DFT results

| Crystal | Symmetry | System | Method | Result |
|---|---|---|---|---|
| AlBP2 (100) | #31 | thickness t = 5.2 Å | HSE06 | mean distance to the nearest neighbour 2.034 Å; distance between the film's outermost nuclei 4.120 Å; shortest distance between two atoms 1.898 Å |
| Mo2STe3 | #12 | 2D sheet, number of layers: 3 | r2SCAN+rVV10 | mean distance to the nearest neighbour 2.562 Å; height between the outermost atoms 17.78 Å; mean spacing of the layers 7.024 Å |
| TiPtSi2 | Pmn21 | (010) surface, 5.6 Å film | r²SCAN | mean distance to the nearest neighbour 2.467 Å; distance between the film's outermost nuclei 4.402 Å; shortest distance between two atoms 2.372 Å |
| molybdenum dinitride (11-20) | #187 | thickness t = 8.7 Å | r²SCAN | mean distance to the nearest neighbour 1.588 Å; distance between the film's outermost nuclei 7.211 Å; shortest distance between two atoms 1.314 Å |
| Ba9In4 | I4/m | (101) surface, 16.2 Å film | r²SCAN | mean distance to the nearest neighbour 3.552 Å; distance between the film's outermost nuclei 15.13 Å; shortest distance between two atoms 3.417 Å |
| GeBi2S2Te2 | R3m | sheet, 2 layers | r2SCAN+rVV10 | mean distance to the nearest neighbour 2.871 Å; height between the outermost atoms 24.25 Å; mean spacing of the layers 13.64 Å |
| Au3Sn2Bi2 (110) | #12 | thickness t = 4.0 Å | r²SCAN | mean distance to the nearest neighbour 2.763 Å; distance between the film's outermost nuclei 2.335 Å; shortest distance between two atoms 2.715 Å |
| Zn2WO4 (001) | #15 | thickness t = 8.7 Å | r²SCAN | mean distance to the nearest neighbour 1.858 Å; distance between the film's outermost nuclei 7.521 Å; shortest distance between two atoms 1.759 Å |
| MgCdTe2 (100) | #31 | thickness t = 11.4 Å | HSE06 | mean distance to the nearest neighbour 2.769 Å; distance between the film's outermost nuclei 9.617 Å; shortest distance between two atoms 2.717 Å |
| YMn2PN (100) | #63 | thickness t = 5.4 Å | r²SCAN | mean distance to the nearest neighbour 2.073 Å; distance between the film's outermost nuclei 3.682 Å; shortest distance between two atoms 1.850 Å |
| Hf2RhZn (110) | #123 | thickness t = 4.6 Å | r²SCAN | mean distance to the nearest neighbour 2.668 Å; distance between the film's outermost nuclei 2.584 Å; shortest distance between two atoms 2.601 Å |
| Mn2FeB2 (101) | #127 | thickness t = 6.4 Å | PBEsol | mean distance to the nearest neighbour 1.971 Å; distance between the film's outermost nuclei 5.862 Å; shortest distance between two atoms 1.780 Å |
| Ca2CdO3 (001) | #71 | thickness t = 10.0 Å | HSE06 | mean distance to the nearest neighbour 2.274 Å; distance between the film's outermost nuclei 8.184 Å; shortest distance between two atoms 2.236 Å |
| WCr2 (10-10) | #194 | thickness t = 12.4 Å | r²SCAN | mean distance to the nearest neighbour 2.393 Å; distance between the film's outermost nuclei 11.21 Å; shortest distance between two atoms 2.014 Å |
| BaAg3Sb2 (110) | #12 | thickness t = 13.2 Å | r²SCAN | mean distance to the nearest neighbour 2.896 Å; distance between the film's outermost nuclei 12.11 Å; shortest distance between two atoms 2.658 Å |
| YWN3 (010) | #40 | thickness t = 21.7 Å | HSE06 | mean distance to the nearest neighbour 1.944 Å; distance between the film's outermost nuclei 20.07 Å; shortest distance between two atoms 1.785 Å |